Simulation summary

tin silicide (SnSi5) (space group #10), neutral interstitial oxygen (O(i)), Sn-rich limit, 24-atom supercell; SevenNet-0 (machine-learned potential); ΔEf: -2.7 eV
YSc2N3 (space group P-3m1), neutral Y vacancy, 24-atom cell, from the pure elements; PET-OMAD-S (machine-learned potential); ΔEf: 8.9 eV
MgAg6Zn intermetallic (space group #123), neutral silver vacancy (V(Ag)) (next to 8 Ag and 4 Zn), 32-atom supercell, referenced to the pure elements; LDA (remark: doubtful: it includes the strain energy of another functional's geometry); ΔEf: 1.3 eV
TiTaAl6 intermetallic (space group #123), neutral tantalum vacancy (V(Ta)), 32-atom supercell, referenced to the pure elements; PBEsol; ΔEf: 1.7 eV
lanthanum ruthenium carbide (LaRu3C2) (space group #191), neutral interstitial oxygen (O(i)), 36-atom supercell, referenced to the pure elements; PBE; ΔEf: 0.2 eV
fluorite-type TiH2, neutral hydrogen vacancy (V(H)), H-rich limit, 48-atom supercell; r2SCAN (remark: doubtful: it includes the strain energy of another functional's geometry); ΔEf: 0.7 eV
Cu6Hg3As4S12 (space group R3), neutral As-on-S antisite (site 4 of 4), 25-atom cell, from the pure elements; PBE; ΔEf: 0.9 eV
sodium tantalum niobium oxide (Na2TaNbO6) (space group #146), neutral niobium vacancy (V(Nb)), 40-atom supercell, referenced to the pure elements; PET-OMat-S (machine-learned potential); ΔEf: 16.0 eV
PtCuAl3 intermetallic (space group #164), neutral interstitial copper (Cu(i)), 30-atom supercell, referenced to the pure elements; SevenNet-0 (machine-learned potential); ΔEf: 0.0 eV
GaAl2As3 (space group Imm2), neutral As vacancy (next to 2 Al and 2 Ga), 30-atom cell, from the pure elements; PBEsol; ΔEf: 3.7 eV
barium strontium zinc germanide (BaSrZn2Ge2) (space group #187), neutral barium vacancy (V(Ba)), 24-atom supercell, referenced to the pure elements; PBE; ΔEf: 2.8 eV
gold antimonide (Au5Sb) (space group #155), neutral antimony antisite on the gold site (Sb(Au)) (next to 9 Au and 3 Sb), Sb-rich limit, 24-atom supercell; PBE+D3(BJ) (remark: doubtful: it includes the strain energy of another functional's geometry); ΔEf: 0.7 eV
LiPtIn2 (space group Fm-3m), neutral Li-on-In antisite, 32-atom cell, from the pure elements; PBE; ΔEf: -0.6 eV
thorium ruthenium boride (ThRu3B2) (space group #191), neutral thorium vacancy (V(Th)), 36-atom supercell, referenced to the pure elements; r²SCAN+D3(BJ)-ATM (remark: doubtful: it includes the strain energy of another functional's geometry); ΔEf: 3.4 eV
Hf4Zr4C3N5 (space group P1), neutral C vacancy (next to 3 Hf and 3 Zr), 32-atom cell, from the pure elements; r²SCAN+D3(BJ) (remark: doubtful: it includes the strain energy of another functional's geometry); ΔEf: 2.0 eV
Ga4P3N (space group #38), neutral gallium antisite on the phosphorus site (Ga(P)) (site 1 of 2), 32-atom supercell, referenced to the pure elements; LDA; ΔEf: 2.6 eV
Sb2Te3 (space group R-3m), neutral Te vacancy (6-fold site), 35-atom cell, Sb-rich; LDA; ΔEf: 1.5 eV
CuAlTe2 (space group P-3m1), neutral Te-on-Cu antisite, 36-atom cell, from the pure elements; PET-OMat-S (machine-learned potential); ΔEf: 1.1 eV
aluminum niobium oxide (AlNbO4) (space group #65), neutral aluminum vacancy (V(Al)), 24-atom supercell at +2% (001) epitaxial strain ({001} in tetragonal indexing), pure-element chemical potentials; PBE; ΔEf: 11.5 eV
tin molybdenum sulfide (SnMoS4) (space group #187), neutral molybdenum vacancy (V(Mo)), biaxially strained by +2.4% in the (0001) plane, supercell of 24 atoms, pure-element chemical potentials; LDA (remark: doubtful); ΔEf: 5.2 eV
BAlP2 (space group #160), neutral boron antisite on the aluminum site (B(Al)), 28-atom supercell, referenced to the pure elements; PET-OMat-S (machine-learned potential); ΔEf: 0.2 eV
3C-GaP, neutral phosphorus vacancy (V(P)), Ga-rich limit, 32-atom supercell; PBEsol; ΔEf: 2.8 eV
molybdenum nitride (MoN) (space group #194), neutral interstitial carbon (C(i)), Mo-rich limit, 32-atom supercell; PET-OMat-S (machine-learned potential); ΔEf: 3.0 eV
gallium aluminum oxide (GaAlO3) (space group #148), neutral interstitial aluminum (Al(i)), 40-atom supercell, referenced to the pure elements; PBE (remark: doubtful: it includes the strain energy of another functional's geometry); ΔEf: 6.4 eV